Task: estimate the r²SCAN result for WMn4 (I4/m, No. 87) (remark: doubtful: the reference from which the result counts may be unsound).
Answer: formation energy per atom 0.35 eV/atom

Q: What does SG4 give for Pb4CdSe2Te3 (R3m, No. 160) (remark: doubtful: it includes the strain energy of another functional's geometry)?
A: The formation energy per atom is -0.20 eV/atom.

Task: estimate the GGA-PBEsol result for Hf5Co4Ge (P4/mmm, No. 123).
Answer: formation energy per atom -0.38 eV/atom

Task: estimate the MACE-MPA-0 (machine-learned potential) result for Nb2TiTa5 (Imm2, No. 44).
Answer: formation energy per atom 0.02 eV/atom